Calculations on Zr migration by the vacancy mechanism in OsAl [Pm-3m] (on Al's site, paired with a vacancy of Al, rich limits set by the pure elements or spontaneous vacancies, ignoring other compounds) with optB86b-vdW on r2SCAN geometries (remark: the same calculation in r2SCAN missed its lab check; an upper bound; diffusion in real samples may be far faster) yield an activation energy of diffusion with equilibrium vacancies (Os-rich) of 5.86 eV and an activation energy of diffusion with equilibrium vacancies (Al-rich) of 6.60 eV.
With r2SCAN, we obtain for vacancy-assisted Sb migration in AuAl₂ [Fm3̄m] (Al sublattice, paired with V_Al, rich limits at the elemental references or the onset of spontaneous vacancy formation, other compounds not considered) (remark: this method missed its lab check; diffusion in real samples may be far faster) an activation energy of diffusion with equilibrium vacancies (Au-rich) of 1.93 eV and an activation energy of diffusion with equilibrium vacancies (Al-rich) of 2.66 eV.